compound, symmetry, case, functional, remark, result
TaS2, R-3m, "lead dopant on a tantalum site (PbTa), 1 in 8", r2SCAN+D3(BJ), -, cell parameter a 3.491 angstrom; c-axis length 35.38 angstrom; average bond length at the dopant site (6 nearest neighbors) 2.655 angstrom; lattice volume change on a per-atom basis 5.838 %
Cd4HgS3Te2, Cm, "bismuth dopant on a tellurium site (BiTe) (next to 2 Cd and 2 Hg), 1 in 6", r2SCAN+SOC, doubtful: it includes the strain energy of another functional's geometry, substitution energy 1.5 eV
Sc5CN4, I4/m, -, rVV10, doubtful: it includes the strain energy of another functional's geometry, formation enthalpy -1.7 eV atom⁻¹
Zr2WVC4, -, "(11-20) film, about 8 Å thick, with Ta for the outermost Zr", DFT-HSE06, -, calculated Eg 0.0 eV
Pt3Ag3Te8, R-3m, "selenium dopant on a tellurium site (SeTe) (next to 1 Ag and 3 Pt), 1 in 16", r2SCAN+SOC, -, density of states within about 0.4 eV of the Fermi energy 0.518 states/eV per atom
NaBa3NbO6, R-3c, "neutral native barium interstitial (Ba_{i}), 44-atom cell, from the pure elements", DFT-HSE06, doubtful: it includes the strain energy of another functional's geometry, defect formation enthalpy ΔHf 5.0 eV
Ga3P2As, P3m1, "In substituting for Ga (site 2 of 6), 1 in 24", DFT-HSE06, doubtful: it includes the strain energy of another functional's geometry, substitution energy 0.4 eV
ZrAg4, -, "(001) film, about 14 Å thick ({110} on the underlying cubic axes)", DFT-HSE06, -, density of states within about 0.2 eV of the Fermi energy 0.400 states/eV per atom
Rb2KAs, P63/mmc, "Si substituting for As, 1 in 8", DFT-r2SCAN, -, substitution energy 3.0 eV
Cd2Hg2S2SeTe, Amm2, -, DFT-r2SCAN, -, mixing enthalpy with respect to Amm2 Cd4S2SeTe and Amm2 Hg4S2SeTe 4.057 meV per atom
ZrNbGa, P4/nmm, -, DFT-HSE06, doubtful: it includes the strain energy of another functional's geometry, formation enthalpy -0.5 eV atom⁻¹
Ag3Cu2Al3, P3m1, -, DFT-PBEsol, -, density of states within about 0.2 eV of the Fermi energy 0.317 states/eV per atom
MnIr5, Cmmm, -, DFT-PBEsol, -, total magnetic moment per atom 0.3 μB per atom
Nb10Si7, P-31m, "neutral silicon vacancy defect (VSi) (6-fold site), 34-atom cell", HSEsol, "doubtful: the average over energy may be far from the value at the Fermi level itself, and can even change the other way", density of states within about 0.4 eV of the Fermi energy 0.450 states/eV per atom
NiSiO3, C2/c, "neutral oxygen vacancy defect (VO) (site 1 of 3), 40-atom cell, from the pure elements", DFT-r2SCAN, "doubtful: the run may have ended in a false, metastable or unconverged electronic or spin state", defect formation enthalpy ΔHf 5.6 eV
In3Se2S2, C2/m, "(110) surface, 3.7 Å film", DFT-HSE06, -, calculated Eg 0.0 eV